Computed values

RuSn (#221), (110)-oriented surface, 13.6 Å slab
functional: r²SCAN
nearest-neighbor distance averaged over all atoms: 2.711 Å
slab thickness between the outermost nuclei: 11.62 Å
shortest interatomic distance d_min: 2.642 Å

BaAuCu (#187), Ag dopant on an Au site, site fraction 1/8
functional: LDA
remark: doubtful: it includes the strain energy of another functional's geometry
energy of substitution: 0.9 eV

delta-MoN (#186), Ge dopant on a Mo site (site 1 of 2), site fraction 1/16
functional: LDA
density of states within about 0.4 eV of the Fermi energy: 0.458 states/eV per atom

InGaBSb3 (#44), (100)-oriented surface, 4.1 Å slab
functional: r²SCAN
γ_surf: 0.4 J/m²

LiBaBiI5Cl (P1)
functional: GGA-PBEsol
bulk modulus K: 13 GPa

BaMnP2Se8 (P-3), Sb substituting for P, 1 in 6
functional: GGA-PBEsol
total spin moment ms of the cell: 8.962 μB
maximum site-projected spin moment: 2.610 μB

Cs2SnCl3Br (I4mm), (100) surface, 11.0 Å film
functional: MACE-MPA-0 (machine-learned potential)
γ_surf: 0.1 J/m²

Ti5MoSe8 (#1), far configuration
functional: r²SCAN
density of states within about 0.4 eV of the Fermi energy: 0.564 states/eV per atom
defect pairing energy (negative when pairing is favourable): -0.076 eV

Y2PdGa (#123), Ge dopant on a Ga site, site fraction 1/8
functional: r2SCAN+SOC
density of states within about 0.4 eV of the Fermi energy: 0.528 states/eV per atom

Ti3NbCo4 (P4/mmm)
functional: GGA-PBEsol
mean atomic volume: 13 Å^3/atom

HfTaSe2Te2 (#2), neutral missing Te atom (next to 1 Hf and 2 Ta), 24-site supercell, all Δμ = 0 relative to the elemental phases
functional: rVV10
remark: doubtful: it relaxed to a cell whose proportions differ from the given one's by over 8%
formation energy: 2.1 eV

TiCr2 (#227), Sc dopant on a Ti site, site fraction 1/8
functional: rev-vdW-DF2
density of states within about 0.4 eV of the Fermi energy: 0.782 states/eV per atom